Simulation summary

Q: What does r2SCAN with HSE06's shift give for melt-quenched amorphous SiB₃.₅₄₅C₂.₂₇₃N₂.₂₇₃ (density 2.916 g/cm³) (remark: a learned potential made the glass; this method failed a lab check: refractive index)?
A: The refractive index at 633 nm is 2.640.

Task: estimate the r2SCAN+D3 result for amorphous Ge34As11Ga7S48 (remark: a learned potential made the glass).
Answer: per-atom formation energy -0.238 eV per atom

Task: estimate the r2SCAN with HSE06's shift result for melt-quenched amorphous GeAsTeSe (atomic ratio Ge:As:Te:Se = 29:21:42:8) (remark: a learned potential made the glass; this method failed a lab check: Tauc gap, between like materials).
Answer: computed E_g (Tauc) 0.687 eV

Task: estimate the r2SCAN with HSE06's shift result for melt-quenched amorphous SiCN:H (52 at.% Si, 11 at.% C, 27 at.% N and 10 at.% H, density 2.604 g/cm³) (remark: a learned potential made the glass; this method failed a lab check: refractive index).
Answer: refractive index at 633 nm 2.749

Task: estimate the r2SCAN+rVV10 result for melt-quenched amorphous GaSiSe (atomic ratio Ga:Si:Se = 30:15:55) (remark: a learned potential made the glass).
Answer: density (d) 4.342 g/cm³, E 34.7 GPa, mean coordination number 3.10, mean bond length 2.409 angstrom and energy of formation ΔE_f -0.455 eV per atom

Q: What does r2SCAN with HSE06's shift give for melt-quenched amorphous AsSbTeSe (atomic ratio As:Sb:Te:Se = 5:35:25:35) (remark: a learned potential made the glass; this method failed a lab check: Tauc gap, between like materials)?
A: The computed E_g (Tauc) is 0.980 eV.

Q: What does HSE06 give for melt-quenched amorphous AsS (atomic ratio As:S = 29:71) (remark: a learned potential made the glass)?
A: The computed E_g excluding tail states is 2.75 eV.

Q: What does r²SCAN give for melt-quenched amorphous SiTeSe (atomic ratio Si:Te:Se = 25:40:35) (remark: a learned potential made the glass)?
A: The total dielectric constant (electronic + ionic) is 8.86.

Task: estimate the r2SCAN with HSE06's shift result for melt-quenched amorphous GeSbS (atomic ratio Ge:Sb:S = 17:44:39) (remark: a learned potential made the glass).
Answer: refractive index at 1550 nm 4.039

Task: estimate the r2SCAN with HSE06's shift result for melt-quenched amorphous GeSiTeSe (atomic ratio Ge:Si:Te:Se = 20:5:30:45) (remark: a learned potential made the glass).
Answer: refractive index at 1550 nm 2.991

Task: estimate the r²SCAN result for a-CoTaNb (atomic ratio Co:Ta:Nb = 85:8:7) (remark: a learned potential made the glass).
Answer: density (d) 9.908 g/cm³, mean coordination number 12.6, mean bond length 2.577 angstrom and energy of formation ΔE_f 0.0779 eV per atom

Q: What does r²SCAN give for amorphous Sb50Se50 (remark: a learned potential made the glass)?
A: The total dielectric constant (electronic + ionic) is 27.4.